Simulation summary

Crystal; System; Theory; Remark; W character of the CBM [%]; Minority-minus-majority spin splitting of the conduction band minimum (CBM) [eV]
W-doped SnO2 (P42/mnm, 6.25% of Sn sites substituted, 1.7×10²¹ cm⁻³); periodic neutral impurities, r2SCAN lattice of the undoped host, spin-orbit coupling neglected; r2SCAN; "not checked against measurements; dopant states pin the Fermi level, so the carrier count is an estimate"; 6.4; -0.022
W-doped SnO2 (P42/mnm, 4.17% of Sn sites substituted, 1.1×10²¹ cm⁻³); periodic neutral impurities, r2SCAN lattice of the undoped host, spin-orbit coupling neglected; HSE06 on r2SCAN geometries; "not checked against measurements; dopant states pin the Fermi level, so the carrier count is an estimate"; 1.6; 0.001
InGaZnO4 (R3m) with W on 6.25% of the In sites (7.7×10²⁰ cm⁻³); crystal with Ga and Zn in separate layers, periodic array of neutral dopants, at the undoped r2SCAN lattice, site symmetry 3m, no spin-orbit coupling; r2SCAN; "not checked against measurements; dopant states pin the Fermi level, so the carrier count is an estimate"; 4.4; 0.054
Ia-3 In2O3 containing 1.9×10²¹ W atoms/cm³ in place of 6.25% of the In atoms; dopants: neutral and periodic, site neighbors: 6 O, lattice: undoped r2SCAN, site symmetry: 2, SOC: off; r2SCAN; "not checked against measurements; another form is close in energy, and other methods may prefer it"; 1.6; 0.046